formula  space group  case  functional  remark  result
orthorhombic aluminum rhodium tantalum oxide AlRhTa$_2$O$_8$  Imm2  -  MACE-MPA-0 (machine-learned potential)  -  mean atomic volume 11 Å^3/atom
Al8Te4SeS3  -  sheet  DFT (PBEsol)  -  electron effective mass 0.45 mₑ
trigonal ordered In$_{0.75}$Al$_{0.25}$N  P3m1  neutral vacant indium site (site 3 of 3), 32-atom supercell  DFT (PBEsol)  doubtful: the moment doesn't fit the electron count, so bands are partly filled on this k-mesh  net spin magnetisation per cell 2.816 μ_B; maximum local spin moment 0.463 μ_B
rhombohedral ordered Ga$_{0.6}$Al$_{0.4}$Sb  R3m  -  DFT (PBE)  -  mean atomic volume 30 Å^3/atom